First-principles data

DFT (r2SCAN) predicts that Ta3Ge in I-4 has a formation enthalpy of -0.31 eV atom⁻¹.